Computed values

oxygen interstitial close to the amorphous Al2O3/amorphous In3GaZn2O8 interface, 2.5 Å into the amorphous In3GaZn2O8 from interface 2, bonded to 1 Ga + 2 In + 1 Zn at charge +1, bonded to 3 In + 1 Zn at charge -2
functional: r2SCAN
remark: one site in one model; one charge is only metastable; the glass itself may hold the carrier; not converged with the cell's size; the same calculation in HSE06 missed its lab check
transition level above valence band of amorphous In3GaZn2O8 (0/-1): 1.45 eV

a regular O atom (as a self-trapping site) near the interface of amorphous HfO2 on amorphous In3GaZn2O8, 1.3 Å into the amorphous In3GaZn2O8 from interface 1, at a site bonded to 1 Hf + 2 In
functional: TASK
remark: one site in one model; one charge is only metastable; the glass itself may hold the carrier; the same calculation in HSE06 missed its lab check
transition level above valence band of amorphous In3GaZn2O8 (+2/+1): -0.93 eV
transition level above valence band of amorphous In3GaZn2O8 (+2/0): -0.93 eV
transition level above valence band of amorphous In3GaZn2O8 (+1/0): -0.92 eV